GGA-PBEsol predicts that the band of the O-H stretch of OH bonded to Hf and Si (one mode per cell) at the reacting site after the step O-HfCl3* + H2O → O-HfCl2(OH)* + HCl (earlier: HfCl4 binds at O-H and loses Cl as HCl) on hydroxylated (101) face of α-cristobalite SiO2 with 4.9 OH nm⁻² present as single silanols (1.6 nm² cell) (remark: such values missed their lab check in r2SCAN+rVV10; the product may have lower forms) has a harmonic wavenumber of 3578 1/cm.
rev-vdW-DF2 gives the band of the twist of GeH2 bonded to two Si (mixed with the wag of GeH2 bonded to two Si; one mode per cell) at the reacting site before the step Cl* + H* → HCl(g) (with one atom from each of two neighbouring top atoms that aren't dimerised (GeH-Cl and GeH-H); each site atom also has an outer H) on Si(001)-(2×1) surface terminated with hydrogen except at the reaction site (2.4 nm² cell) a harmonic wavenumber of 553 1/cm.
rev-vdW-DF2 predicts that the band of the Hf-Cl stretch of Cl bonded to two Hf (mixed with the skeletal bend at Hf bonded to Cl and six O; one mode per cell) at the reacting site after the step O-H* + HfCl4 → O-HfCl3* + HCl on hydroxyl-covered monoclinic HfO2(001) with 7.6 bridged OH groups per nm² (1.1 nm² cell) (remark: such values missed their lab check in r2SCAN+rVV10; the product may have lower forms; less sure, as it couples to atoms that were held) has a harmonic wavenumber of 314 1/cm.
GGA-PBEsol gives the band of the bend of GeH bonded to three Ge (8 modes per cell) at the reacting site after the step Ge-H* + Hf(NEtMe)4 → Ge-Hf(NEtMe)3* + HNEtMe on Ge(100)-(2×1), with one H on each dimer atom (1.3 nm² cell) (remark: the product may have lower forms) an intensity-weighted ⟨ν̃_harm⟩ of 529 1/cm.
r²SCAN predicts that the hydrogen–titanium complex (H_i–Ti_Si) in beta-N4Si3 (charge -2, Cs symmetry, local vibrational mode: the 4th highest of 7, mostly of atoms other than the defect's H) has a harmonic wavenumber of 1253 1/cm.
HSE06 at r2SCAN's lattice gives the carbon–carbon complex (C_Al–C_Al) in sapphire (Al2O3) (charge -4, C1 symmetry, local vibrational mode: the 3rd highest of 5, mainly a stretch of O-C) (remark: its lab check passed, but had no case like this) a harmonic wavenumber of 1181 1/cm.